Simulation summary

MgZn2S3(100) slab in Imm2, terminated by MgZn2S3 over MgZn2S3, from the bulk band edges by HSE → CBM depth below vacuum 3.18 eV
monoclinic double perovskite Sr2CaMoO6(10-1) slab, terminated by O over O and O by r²SCAN → displacement of surface oxygen atoms away from the middle of the slab -0.32 Å
Cd7ZnTe8 in F-43m, point defect Te(Cd), on the 4a site, fractional coordinates 0, 0, 0 by r²SCAN+rVV10 with HSE06 band edges (remark: further charges may be stable) → E_ZPL (electron capture, initial charge +1) 1.04 eV, reorganization energy for electron capture by the q = +1 defect 0.32 eV, mean energy of the phonons coupled to electron capture by a center of charge +1 14 meV, lower bound to the Huang-Rhys S factor for electron capture at a centre in charge state +1 22.4, classical ΔEb for nonradiative electron capture at charge +1 0.40 eV, free-to-bound emission peak (radiative electron capture, initial q = +1) 0.72 eV
Ag3Sn2Si3P6 in I-43m, P vacancy, in the growth that favours it most by r²SCAN with HSE06 band edges → E_f(q = 0, EF = E_VBM) 1.76 eV, E_f(q = -1, EF = E_VBM) 1.79 eV, E_f(q = -2, EF = E_VBM) 1.88 eV, E_f(q = -3, EF = E_VBM) 2.06 eV
MgO in Fm-3m, B on Mg's site next to F on O's site by r²SCAN (remark: B_Mg–F_O can rearrange into a lower defect; some electrons of B_Mg(-2) may be the host's own) → association energy for (B(Mg)–F(O))′ formed from B(Mg)′′ + F(O)• (positive if bound) 2.00 eV
Ti2Ni9Rh in P4/mmm, point defect V(Ti)×, Ti-rich by r²SCAN → unrelaxed defect formation energy 3.33 eV, variation of the total magnetic moment 1.4 μB
wurtzstannite Cu2HgGeS4(110) slab, terminated by HgS over CuS, from the bulk band edges by r²SCAN → CBM depth below vacuum 4.56 eV
Ba5Bi2O9(O2) in C2 by r²SCAN → E_above_hull 5 meV atom⁻¹, cohesion energy 4.69 eV/atom, density 6.84 g cm⁻³, DFT+SOC formation energy -2.088 eV/atom
CaCrO4 in I41/amd, (101) surface, ending in O over Cr, O and 2 O, from the bulk band edges by HSE → valence band maximum below the vacuum level 9.91 eV
In2TeS2 in I41md, (001) surface, ending in half a plane of In over 2 S, from the bulk band edges by r²SCAN+rVV10 → valence band maximum below the vacuum level 6.14 eV
BaCu2SnS4 in P3_121, point defect Al(Sn), under the most favorable growth conditions for the defect by r²SCAN with HSE06 band edges → defect formation energy at mid-gap 0.12 eV
Sr3Ga2O6 in I4/mmm, point defect H(i) by HSE → charge-state transition level (+1/-1) referenced to the VBM 2.09 eV, charge-state transition level (+1/-1) under the CBM 0.76 eV